DFT results

TaNiSi [F-43m]; mBEEF; mean atomic volume 14.5 Å³/atom
CoSi [No. 14], point defect Mn_{Co}, 1 out of 16; r2SCAN; unit-cell parameter a 4.331 Å; unit cell dimension b 4.352 Å; c lattice constant 5.129 Å; average nearest-neighbor distance at the 13-coordinate dopant site 2.523 Å; ΔV_atom/V_atom 0.473 %
LaPb [I41/amd], (001) surface, 5.5 Å film; HSE06; density of states N(E) averaged over approximately EF ± 0.2 eV 0.836 states/eV per atom
RbK₂LaI₆ [No. 146], point defect V_{K}⁰ (site 2 of 2), 30-atom simulation cell; HISS; theoretical widest band gap in the vicinity of the Fermi level 4.904 eV; theoretical energy separation between the highest filled and lowest empty states 0.000 eV; net spin magnetic moment per cell 1 μ_B; largest on-site spin moment 0.146 μ_B
Cd₃Zn₂S₂Te₃ [No. 160], (11-20) surface plane, slab thickness = 6.4 Å; PET-MAD-S 1.6+D3(BJ) (machine-learned potential); γ_surf 0.39 J/m²
alpha-MgCl₂; LDA (remark: doubtful: it relaxed to a cell whose proportions differ from the given one's by over 8%); ΔEf -2.01 eV atom⁻¹ [experimental value: formation enthalpy = -153.28 kcal/mol (chloromagnesite)]
V₂In [No. 139], (110) surface plane, slab thickness = 4.5 Å; PET-OMAD-S (machine-learned potential); γ_surf 1.54 J/m²
A15 Mo₃Pt, point defect Au_{Pt}, 1 out of 8; PBEsol; density of states N(E) averaged over approximately EF ± 0.4 eV 0.964 states/eV per atom
Se₃S₅ [No. 1]; HSE06+D3(BJ) (remark: doubtful); harmonic average of the effective mass of holes over crystal directions 0.861 m0
HfZr₂S₆ [No. 148]; LDA; theoretical lowest direct band-gap energy E_dir 1.358 eV
InGaAl₃N₅ [No. 8], point defect C_{N} (next to 2 Al, 1 Ga and 1 In), 1 out of 15; r2SCAN+rVV10; substitutional energy 4.15 eV
ScCuAlIn [Pmmm]; HSE06; density of states N(E) averaged over approximately EF ± 0.4 eV 0.446 states/eV per atom
La₃AlO [No. 63], point defect Y_{La} (15-fold site), 1 out of 18; TM (remark: doubtful: it includes the strain energy of another functional's geometry); substitutional energy -0.22 eV
FeIr₄Zn, slab cut parallel to the (110) plane, ~8 Å thick, outermost Fe replaced by Mn; PBEsol; WF 5.25 eV
ZnBi₂MnO₆ [No. 146], point defect Cd_{Zn}, 1 out of 4; HSE06; theoretical widest band gap in the vicinity of the Fermi level 2.069 eV; theoretical energy separation between the highest filled and lowest empty states 2.069 eV; net spin magnetic moment per cell 12 μ_B; largest on-site spin moment 2.736 μ_B
IrB₃ [No. 187], (11-20) surface plane, slab thickness = 5.8 Å; PET-OMAD-S (machine-learned potential); γ_surf 2.23 J/m²
Ti3Ni4Ge2Sn2 [Immm]; TM (remark: doubtful: it includes the strain energy of another functional's geometry); ΔEf -0.45 eV atom⁻¹
Sr₂Zn₆Ga₃ [No. 189], (10-10) surface plane, slab thickness = 6.7 Å; r2SCAN+D3(BJ)-ATM; WF 3.40 eV
Ta2CrFe2Ru [C2/m]; PBEsol; ΔEf -0.19 eV atom⁻¹
VW3Rh8 [C2/m]; HSE06 (remark: doubtful: it includes the strain energy of another functional's geometry); excess enthalpy over a mechanical mixture of I4/mmm WRh₂ and I4/mmm VRh₂ -0.433 meV atom⁻¹
TaW₅Mo₃ [No. 2], point defect V_{Mo}⁰ (site 3 of 4), relative to the pure elements, supercell of 36 atoms; r2SCAN; formation energy 3.94 eV
Ti₅Si [No. 65], (100) surface plane, slab thickness = 5.9 Å; BEEF-vdW; WF 4.03 eV
BaAg2GaGe, (100) film, about 9 Å thick (on the ordered crystal's own axes), with Zn for the outermost Ag; PBEsol; WF 3.49 eV
FeCoTe₄ [No. 10]; rVV10; mean atomic volume 24.2 Å³/atom